* Ni<sub>3</sub>Rh<sub>4</sub>Ir<sub>2</sub> [C2/m]: r2SCAN mean Bader effective charge Q<sub>B</sub> of Ni 0.24 e, mean Bader effective charge Q<sub>B</sub> of Rh -0.07 e, mean Bader effective charge Q<sub>B</sub> of Ir -0.21 e